r²SCAN run on N_O near the a-HfO2/a-In3GaZn2O8 interface, 0.5 Å into the amorphous HfO2 from interface 1, at a site bonded to 2 Hf + 1 In + 1 Zn (remark: one site in one model; shallow levels aren't counted; includes a wider rearrangement of the stack; a more oxidized form may be more stable) finished: stable charge with the Fermi level at the VBM of amorphous In3GaZn2O8 = 5 e, stable charge with the Fermi level at the CBM of amorphous In3GaZn2O8 = -1 e
r²SCAN+rVV10 run on freestanding (011)-oriented HfO2 thin film 12 cation layers thick, cut from the ferroelectric orthorhombic Pca2_1 phase, polar axis c, with 3 H2O taken up on each face and 1 × (H⁺ taken off on the positive face and H⁺ added on the negative face) per 37 Å² cell (remark: not checked against measurements; the bare film is only metastable; some molecules are loosely bound and turn easily; sensitive to the arrangement of H) finished: change in ionisation energy from the bare film (from the bulk band edge, mean of both faces) = 0.13 eV